Formula	Space group	System	Functional	Work function [eV]
Sc4Rh3Cu	P4/mmm	(110) surface, 6.7 Å film	r²SCAN+SOC	3.93
ZnAgSrSi2 (100)	I-4m2	t_film = 4.3 Å	HSE06 hybrid DFT	3.48
WAs2	Cmc21	(010) surface, 11.7 Å film	HSE06 hybrid DFT	4.92
LaYAl2	P4/mmm	(110) surface, 15.5 Å film	r²SCAN+rVV10	3.05
InAuZr (11-20)	P6_3/mmc	t_film = 9.6 Å	r²SCAN+SOC	4.29
BiAu (001)	Fddd	t_film = 11.6 Å	DFT (PBEsol)	4.50
AlPtTa (110)	F-43m	t_film = 6.4 Å	rMS-RPBEl	4.23
Pd3Co4 (100)	Immm	t_film = 6.5 Å	DFT (PBEsol)	4.55